Computed values

| Compound | Symmetry | Case | Functional | Remark | Result |
|---|---|---|---|---|---|
| orthorhombic Mg2ZrTaN4 | No. 74 | Imma atomic arrangement with 62% mixed pairs | r2SCAN+SOC | doubtful: it includes the strain energy of another functional's geometry | enthalpy of formation -1.4 eV per atom |
| monoclinic SnAu2SbBi2 | No. 8 | - | rev-vdW-DF2 | - | density of states within about 0.2 eV of the Fermi energy 0.317 states/eV per atom |
| hexagonal TiNb2 | No. 194 | - | HSE06 hybrid DFT | - | enthalpy of formation 0.2 eV per atom |
| HfMoZr4N6 | Pm | - | HLE17 | - | density of states within about 0.4 eV of the Fermi energy 0.363 states/eV per atom |
| orthorhombic LaZr2Ge | No. 63 | - | HSE06 hybrid DFT | - | enthalpy of formation -0.6 eV per atom |
| tetragonal Mg4Au3Sb | No. 139 | - | DFT-LDA | - | density of states within about 0.2 eV of the Fermi energy 0.246 states/eV per atom |
| Ta7Nb | Pmmm | - | MACE-MPA-0 (machine-learned potential) | - | mean atomic volume 18 Å³/atom |
| hexagonal Mo3Co2Cu3 | No. 189 | - | MS1 | doubtful: it includes the strain energy of another functional's geometry | enthalpy of formation 0.3 eV per atom |
| orthorhombic HfTi2Ga4 | No. 71 | - | HSE06 hybrid DFT | - | calculated electronic band gap 0.0 eV |
| monoclinic ordered Al0.25Ga0.75Te0.75Se0.25 | No. 8 | biaxial ε∥ = -1%, (001) plane | HSE06+D3 | - | calculated electronic band gap 1.5 eV |
| orthorhombic Ti3Co2PdSi3 | No. 38 | - | MACE-MPA-0 (machine-learned potential) | - | bulk modulus B 185 GPa |
| monoclinic Cu2TiTe3 | No. 11 | - | HSE06+D3(BJ) | doubtful: the gap is so narrow that the bands may be inverted | CBM effective mass 0.44 m0 |
| orthorhombic VAu2 | No. 71 | with the lattice vectors of TaAu2 | DFT (PBEsol) | - | average nearest-neighbour interatomic distance 2.779 Å; V-site bond length averaged over the 12 nearest neighbours 2.871 Å |
| K2Sb2TeSe3 | P1 | - | HLE17 | - | calculated minimum direct band gap 1.810 eV |
| cubic CoCu3 | No. 221 | all spins aligned parallel | DFT (PBEsol) | - | largest atomic spin magnetic moment 1.294 μ_B; density of states within about 0.4 eV of the Fermi energy 1.231 states/eV per atom; spin polarization near EF -68.51 % |
| trigonal ordered Hg0.75Zn0.25S0.5Te0.5 | No. 156 | - | vdW-DF2 | - | mean atomic volume 33 Å³/atom |
| trigonal AuNi2InSb | No. 156 | - | LDA (VWN) | - | density of states within about 0.2 eV of the Fermi energy 0.407 states/eV per atom |
| monoclinic ordered Cs2Cd0.5Zn0.5Ge | No. 12 | +3% (001) biaxial strain, out-of-plane dimension fixed | DFT (PBEsol) | - | calculated electronic band gap 0.3 eV |
| MgAl2O4 spinel | Fd-3m | - | r2SCAN+D3(BJ) | - | median optical transition energy E_med 14.00 eV |
| tetragonal Co5Al4Ge | No. 123 | - | MACE-MPA-0 (machine-learned potential) | - | enthalpy of formation -0.5 eV per atom |
| tetragonal ordered Mg0.5Cd0.5Pd2Ga | No. 123 | - | DFT (PBEsol) | - | enthalpy of formation -0.6 eV per atom |
| monoclinic La2NiGaO6 | No. 12 | FM spin arrangement | HSE06 hybrid DFT | - | mh* (harmonic average over directions) 0.979 m0; largest atomic spin magnetic moment 0.932 μ_B |
| tetragonal KIn3P2Te2 | No. 115 | - | SevenNet-l3i5 (machine-learned potential) | - | enthalpy of formation -0.4 eV per atom |
| orthorhombic monochlorogermane (GeH3Cl) | No. 36 | P = 1 GPa | HSE06+D3 | doubtful | mh* (harmonic average over directions) 1.280 m0 |